First-principles data

1. Ru(0001)-(1×1)-H with H in all fcc hollows, C atom (in a molecule with no bond to the surface; bonded to 3 H and In; one of 3 alike) of intact adsorbed InMe3, adsorbate coverage of 0.99 per nm²: r2SCAN ΔSCF on r2SCAN+rVV10 geometries (remark: its lab check passed, but had no case like this) EB(C 1s) (EF = 0, calibrated to one experimental line) 282.65 eV
2. (10-10)-oriented AlN whose outermost Al atoms each carry one NH2 and whose outermost N atoms each carry one H, C atom (in C6H18N3Sn; bonded to 3 H and N; one of 6 alike) of the adsorbed product of the step N-H* + Sn(NMe2)4 → N-Sn(NMe2)3* + HNMe2, adsorbate coverage of 1.08 per nm²: PBEsol ΔSCF on r2SCAN+rVV10 geometries (remark: its lab check passed, but had no case like this; the product may have lower forms) BE(C 1s) relative to E_vac of the surface prior to adsorption (single-line experimental calibration) 289.25 eV
3. silanol-terminated SiO2 (α-cristobalite, (101) face) with 4.9 single ≡Si–OH sites per nm², C atom (in a molecule with no bond to the surface; bonded to 3 H and C) of intact adsorbed Si(nPr)(OMe)3, adsorbate coverage of 0.61 per nm²: r2SCAN ΔSCF on r2SCAN+rVV10 geometries (remark: its lab check passed, but had no case like this) BE(C 1s) relative to E_vac of the surface prior to adsorption (single-line experimental calibration) 291.06 eV
4. a-Al2O3 functionalized with OH at 7.2 groups/nm², C atom (in C16H41HfN4; bonded to 2 H, N and C; C-N 1.46 Å, C-C 1.53 Å; one of 7 alike) of reacted Hf(NEt2)4 (turned into C16H41HfN4 (with H from the slab, on O)), adsorbate coverage of 0.45 per nm²: HSE06 ΔSCF on r2SCAN+rVV10 geometries (remark: its lab check passed, but had no case like this; one small patch, and a learned potential made the glass; the surface is metastable, as it has a lower form; other products may be lower) BE(C 1s) relative to E_vac of the surface prior to adsorption (single-line experimental calibration) 290.40 eV
5. bare W(110) slab, C atom (bonded to H and 2 C, and to W of the surface; C-C 1.48 to 1.49 Å, C-surface W 2.22 Å) of intact adsorbed Mo(C6H6)2, adsorbate coverage of 0.88 per nm²: PBEsol ΔSCF on r2SCAN+rVV10 geometries (remark: its lab check passed, but had no case like this; partly dissociated, with a bond stretched by over 18%) EB(C 1s) (EF = 0, calibrated to one experimental line) 283.78 eV
6. monoclinic HfO2(001) after fluorination, with 7.6 F atoms/nm² in bridge sites, C atom (bonded to 3 H and C) of intact adsorbed acetic acid, adsorbate coverage of 0.95 per nm²: PBEsol ΔSCF on r2SCAN+rVV10 geometries (remark: its lab check passed, but had no case like this; one of several forms of this termination; the surface is metastable, as it has a lower form) BE(C 1s) relative to E_vac of the surface prior to adsorption (single-line experimental calibration) 291.46 eV
7. clean Ge(100)-p(2×2) with buckled dimers, C atom (in C9H17N2Zr; bonded to H, 2 C and Zr; one of 5 alike) of the adsorbed product of the step ZrCp(NMe2)3 → Zr(C5H5)(NMe2)2* + NMe2*, adsorbate coverage of 0.78 per nm²: PBEsol ΔSCF on r2SCAN+rVV10 geometries (remark: its lab check passed, but had no case like this; the product may have lower forms; less sure, as electrons probably drifted into a level that the hole pulls down) BE(C 1s) relative to E_vac of the surface prior to adsorption (single-line experimental calibration) 289.90 eV
8. bare Al(111) slab, C atom (in CO; bonded to O, and to Al of the surface) of the adsorbed product of the step Co(C5H5)(CO)* → Co(C5H5)* + CO* (earlier: CoCp(CO)2 dissociates at its bond to CO), adsorbate coverage of 0.91 per nm²: r2SCAN ΔSCF on r2SCAN+rVV10 geometries (remark: its lab check passed, but had no case like this; the product may have lower forms) EB(C 1s) (EF = 0, calibrated to one experimental line) 285.75 eV
9. bare Mo(110) slab, C atom (bonded to 2 H, N and C; one of 4 alike) of intact adsorbed SiH2(NEt2)2, adsorbate coverage of 0.65 per nm²: RPBE ΔSCF on r2SCAN+rVV10 geometries (remark: its lab check passed, but had no case like this; at best metastable, as a reacted form is lower) EB(C 1s) (EF = 0, calibrated to one experimental line) 285.73 eV
10. bare NiSi(010), in the setting Pnma, whose b is the shortest axis, C atom (bonded to O and Ni, and to Ni of the surface; one of 2 alike) of intact adsorbed Ni(CO)4, coverage 0.89 per nm²: RPBE ΔSCF on r2SCAN+rVV10 geometries (remark: its lab check passed, but had no case like this; the thin slab distorts; the surface is metastable, as it has a lower form; partly dissociated, with a bond stretched by over 18%; at best metastable, as a reacted form is lower) EB(C 1s) (EF = 0, calibrated to one experimental line) 285.91 eV
11. amorphous Ta2O5 with 4.7 OH per nm², C atom (in C3H9Si; bonded to 3 H and Si; one of 3 alike) of reacted SiMe3Cl (split into C3H9Si (on O) and Cl (with no bond to the surface)), coverage 0.79 per nm²: PBEsol ΔSCF on r2SCAN+rVV10 geometries (remark: its lab check passed, but had no case like this; one small patch, and a learned potential made the glass; the surface is metastable, as it has a lower form; other products may be lower) BE(C 1s) relative to E_vac of the surface prior to adsorption (single-line experimental calibration) 288.23 eV
12. adsorbate-free β-Si3N4(0001), C atom (bonded to 3 H and Al, and to Si of the surface) of intact adsorbed AlMe2(OiPr), adsorbate coverage of 0.67 per nm²: PBEsol ΔSCF on r2SCAN+rVV10 geometries (remark: its lab check passed, but had no case like this; the surface is metastable, as it has a lower form; at best metastable, as a reacted form is lower) BE(C 1s) relative to E_vac of the surface prior to adsorption (single-line experimental calibration) 291.15 eV
13. hydroxylated hexagonal La2O3(0001) with a surface OH concentration of 10.0 × 10¹⁴ cm⁻², C atom (in C5H7O2; bonded to H and 2 C) of reacted acetylacetone (enol) (split into C5H7O2 (on La) and H (on O)), adsorbate coverage of 0.83 per nm²: HSE06 ΔSCF on r2SCAN+rVV10 geometries (remark: its lab check passed, but had no case like this; one of several forms of this termination; the surface is metastable, as it has a lower form; other products may be lower; a little less sure, as it converged slowly) BE(C 1s) relative to E_vac of the surface prior to adsorption (single-line experimental calibration) 288.18 eV
14. TiN(111), with a full layer of NH in the places of the next N, C atom (in C9H21O3Ti; bonded to 3 H and C; one of 6 alike) of the adsorbed product of the step N-H* + Ti(OiPr)4 → N-Ti(OiPr)3* + iPrOH, coverage 1.08 per nm²: RPBE ΔSCF on r2SCAN+rVV10 geometries (remark: its lab check passed, but had no case like this; an idealized termination; the product may have lower forms; the hole is probably overscreened in this small cell) EB(C 1s) (EF = 0, calibrated to one experimental line) 286.16 eV
15. bare bixbyite In2O3(111), C atom (bonded to 2 H, N and C; C-N 1.48 Å, C-C 1.52 Å) of intact adsorbed Hf(NEtMe)4, coverage 0.56 per nm²: r2SCAN ΔSCF on r2SCAN+rVV10 geometries (remark: its lab check passed, but had no case like this) BE(C 1s) relative to E_vac of the surface prior to adsorption (single-line experimental calibration) 291.15 eV
16. hydroxylated (0001) surface of wurtzite ZnO with 5.6 bridging OH groups per nm², C atom (in C2H6Al; bonded to 3 H and Al; C-Al 1.96 Å) of reacted AlMe3 (split into C2H6Al (on O) and CH3 (on Zn)), adsorbate coverage of 0.92 per nm²: HSE06 ΔSCF on r2SCAN+rVV10 geometries (remark: its lab check passed, but had no case like this; the slab has an unscreened polarization field; the slab's own field lowers the top's lines by roughly 0.2 eV against the substrate's; other products may be lower) BE(C 1s) relative to E_vac of the surface prior to adsorption (single-line experimental calibration) 286.42 eV